Computed values

[r2SCAN+U+rVV10] SrNi2(AsO4)2 [R-3]: maximum local magnetic moment = 1.70 Bohr magnetons, spontaneous magnetization = 0.00 T, energy of the lowest non-ferromagnetic order relative to the ferromagnetic state = -4 meV per magnetic atom
[r2SCAN] Mo13O33 [C2] (remark: the magnetic order is undecided): maximum local magnetic moment = 0.14 Bohr magnetons, spontaneous magnetization = 0.01 T, absolute DOS spin polarization at E_F = 3 %, energy of the lowest non-ferromagnetic order relative to the ferromagnetic state = 2 meV per magnetic atom
[r2SCAN+rVV10] copper(II) gallate (CuGa2O4) [I41/amd]: maximum local magnetic moment = 0.69 Bohr magnetons, spontaneous magnetization = 0.00 T, energy of the lowest non-ferromagnetic order relative to the ferromagnetic state = -4.2 meV per magnetic atom
[r2SCAN] Lu6Co2In [Immm]: maximum local magnetic moment = 0.86 Bohr magnetons, spontaneous magnetization = 0.03 T, absolute DOS spin polarization at E_F = 2 %, energy of the lowest non-ferromagnetic order relative to the ferromagnetic state = 5 meV per magnetic atom